compound	space group	functional	remark	ΔH_mix relative to Ti2CoIn (C2/m) and Ti2FeIn (C2/m) [meV/atom]
triclinic Ti8Fe3CoIn4	No. 1	vdW-DF-C09	doubtful: it includes the strain energy of another functional's geometry	1.763